DFT results

[PBEsol] SnWO5 (Pm) (remark: doubtful): effective mass of electrons = 0.45 m₀
[PBE+D3(BJ)] cubic perovskite cesium magnesium fluoride, +1.5% uniaxial strain along [111]: effective mass of electrons = 0.44 m₀
[PBEsol] Zn2HfSnO6 (R3), -2.4% biaxial strain in the (11-20) plane: effective mass of electrons = 0.30 m₀
[PBE] CdPO3 (R3): effective mass of electrons = 1.44 m₀
[r²SCAN] NaBiS2 (sodium bismuth sulfide) (I41/amd): effective mass of electrons = 0.16 m₀
[vdW-DF-C09] KLi3H8N4 (I-4), on the lattice of AgLi3H8N4: effective mass of electrons = 0.52 m₀
[LAK] Cs3BrI2 (P4/mmm), +1% biaxial strain in the (001) plane: effective mass of electrons = 0.50 m₀
[PBE] YNbO4 (yttrium niobate) (P-4m2), at 4 GPa (remark: doubtful): effective mass of electrons = 0.64 m₀
[rev-vdW-DF2] K4P3Cl3 (Cm) (remark: doubtful: it relaxed to a cell whose proportions differ from the given one's by over 8%): effective mass of electrons = 1.14 m₀
[PBEsol] HfZr2TiO8 (P2), +2.25% shear strain between [010] and [001]: effective mass of electrons = 0.83 m₀
[PBEsol+SOC] Mg4As2Se (P-6m2): effective mass of electrons = 0.11 m₀
[LDA] Ba3PbTa2O9 (P-3m1): effective mass of electrons = 1.26 m₀
[PBEsol] HfGeO4 (I-4m2), on the lattice of HfTiO4: effective mass of electrons = 0.50 m₀
[mBJ] hexagonal InGaO3, +1% biaxial strain in the (0001) plane: effective mass of electrons = 0.31 m₀
[PW91] NaBiSe2 (R-3m): effective mass of electrons = 0.17 m₀
[r2SCAN+rVV10] Pb3HfZr2Se9 (P3m1): effective mass of electrons = 0.81 m₀